Simulation summary

1. AgGa2As (P1): r2SCAN+rVV10 heat of formation -0.19 eV/atom